## orthorhombic CaLaPt4 in Immm
PET-OMat-S (machine-learned potential) results
mean atomic volume: 22.5 Å3/atom

## tetragonal IrGe2 in I4/mcm
HISS+SOC results
mean atomic volume: 15.4 Å3/atom

## BaCaLi2P2 in P-3m1
PBEsol results
mean atomic volume: 21.4 Å3/atom

## tetragonal PdGa2 in I4/mcm
r2SCAN results
mean atomic volume: 16.4 Å3/atom

## orthorhombic MoRu7 in Cmm2
r2SCAN results
mean atomic volume: 13.7 Å3/atom

## Mg2HgN2 in C2/m
PBEsol results
mean atomic volume: 14.7 Å3/atom

## rhombohedral SrCu in R-3m
r2SCAN results
mean atomic volume: 31.1 Å3/atom

## cubic Co2AlSi in Fm-3m, -0.8% isotropic strain within the (110) plane
LDA results
mean atomic volume: 10.4 Å3/atom

## rhombohedral BeZn2S3 in R3m
PBEsol results
mean atomic volume: 17.5 Å3/atom

## trigonal Ga2NP in P3m1, -1.2% isotropic strain within the (10-10) plane
PET-OMat-S (machine-learned potential) results
mean atomic volume: 15.8 Å3/atom

## Ga5N2As3 in R3m
PET-MAD-S 1.6 (machine-learned potential) results
mean atomic volume: 17.9 Å3/atom

## tetragonal PtAl4Si in P4/mmm
PBEsol results
mean atomic volume: 17.3 Å3/atom

## monoclinic B3PAsSb in Cm, uniaxial strain ε = +1.6% along [100]
r2SCAN results
mean atomic volume: 14.5 Å3/atom

## hexagonal Co3N in P-6m2
r2SCAN-L results
mean atomic volume: 9.4 Å3/atom

## rhombohedral Ge5S2Se2Te in R3m
PBEsol results
remark: doubtful: it relaxed to a cell whose proportions differ from the given one's by over 8%
mean atomic volume: 21.6 Å3/atom

## Sn2PbSi5 in Cm
r2SCAN+SOC results
mean atomic volume: 25.6 Å3/atom

## triclinic Li2InAlS2Se2 in P1
HSE06 results
mean atomic volume: 22.9 Å3/atom

## tetragonal CaYPt2 in P4/mmm, uniaxial strain ε = +1.5% along [001]
LDA results
mean atomic volume: 20.1 Å3/atom

## HfZrSn2Te8 in I-4m2
PBEsol results
mean atomic volume: 34.2 Å3/atom

## tetragonal Nb4Mn in I4/m
HSE06 results
mean atomic volume: 16.5 Å3/atom

## monoclinic MgAgInGa in Cm
MACE-MPA-0 (machine-learned potential) results
mean atomic volume: 21.8 Å3/atom

## Mg2GeSiN4 in I-4
optB88-vdW results
mean atomic volume: 11.5 Å3/atom

## monoclinic Au4SnSiBi4 in Pm, +1.5% isotropic strain within the (001) plane
PBEsol results
mean atomic volume: 25.3 Å3/atom

## tetragonal InSc2Zr in P4/mmm
r2SCAN results
mean atomic volume: 23.1 Å3/atom